{"compound": "Hf5Ba6S16", "space_group": "I4/mmm", "method": "HSE06+SOC", "σ/τ (undoped, 600 K) [×10¹⁸ per Ω m s]": 2.7e-05}
{"compound": "MgZn3O4", "space_group": "Pmn21", "system": "interstitial Zn, in the growth that favours it most", "method": "r²SCAN with HSE06 band edges", "remark": "further charges may be stable", "midgap formation energy [eV]": 0.96}